According to HSE06+D3, a sheet of rhombohedral SrTl$_2$O$_2$ in R$\bar{3}$m (3L) has a CBM depth below vacuum of 2.78 eV.

At the HSE level, the tetragonal Al$_2$CS(110) surface in I$\bar{4}$2d (7.1 Å thick film) shows a CBM depth below vacuum of 3.37 eV.

At the r2SCAN+D4 level, the (100) surface of NaO in Immm (12.5 Å film) shows a CBM depth below vacuum of 1.07 eV.

According to GGA-PBEsol, a beryllium-for-boron substitution (Be$_{B}$) in a sheet of UB$_2$O$_6$ (substitution level 1/6) has a CBM depth below vacuum of 7.87 eV.

At the HSE level, a sheet of ordered MoS$_{1.5}$Te$_{0.5}$ (remark: doubtful) shows a CBM depth below vacuum of 4.56 eV.

According to HLE16, the monoclinic MgCu$_2$In$_2$S$_5$(010) surface in Cm (7.9 Å thick film) has a CBM depth below vacuum of 5.19 eV.

According to vdW-DF3-opt2, the tetragonal AuTlS$_2$(100) surface in P4/mbm (7.4 Å thick film) has a CBM depth below vacuum of 5.11 eV.

According to r²SCAN, the (100) surface of AcHO2 in P21/m (13.0 Å film) has a CBM depth below vacuum of 1.16 eV.

According to HLE16, the cubic PbTe$_2$(001) surface in Pa$\bar{3}$ (3.8 Å thick film) has a CBM depth below vacuum of 4.87 eV.

According to r2SCAN+D3(BJ), a sheet of monoclinic ZrPt$_2$Se$_5$Te in Cm (3L) (remark: doubtful) has a CBM depth below vacuum of 4.52 eV.

According to r²SCAN, the orthorhombic Be$_2$CdSe$_3$(010) surface in Fdd2 (5.8 Å thick film) has a CBM depth below vacuum of 3.18 eV.

According to r²SCAN, the tetragonal ZnO(110) surface in I4/m (11.6 Å thick film) has a CBM depth below vacuum of 4.21 eV. Experiment gives ZnO (P63mc) an electron affinity of 4.2 eV (approximate).